Computed values

formula	space group	method	remark	result
GaCl$_{2}$I	#2	r²SCAN+D3(BJ)	-	V/N 32.2 A^3/atom
TiPtHg	#129	r²SCAN+SOC	-	density of states within about 0.2 eV of the Fermi energy 0.783 states/eV per atom
Be$_{3}$ZnS$_{3}$Se	#156	HSE06	-	V/N 16.4 A^3/atom
RbLiZnTe$_{2}$	#156	r2SCAN	-	average electron effective mass 0.16 m_0
Cd$_{2}$Pb$_{2}$SeTe$_{3}$	#156	BEEF-vdW	-	ΔE$_{f}$ -0.38 eV/atom
SbGeSi$_{6}$	#146	r2SCAN	-	V/N 20.2 A^3/atom
ZnPtAl$_{5}$	#123	HSE06	doubtful: the k-mesh, or the interpolation on it, may be too coarse	density of states within about 0.2 eV of the Fermi energy 0.373 states/eV per atom
Hf$_{2}$MoPd	#123	revTPSS	-	ΔE$_{f}$ -0.46 eV/atom